Formula	Functional	Density [g/cm³]	Mean distance to the nearest neighbour [Å]	Lattice constant a [Å]	Mean distance from the Cs site to its 6 nearest neighbours [Å]	experiment
rock salt CsCl	GGA-PBEsol	3.421	3.444	6.889	3.444	density = 3.23 g/cm³ (halite type, high-temperature phase), a = 7.02 Å (β, rock salt, near transition point, 445 C)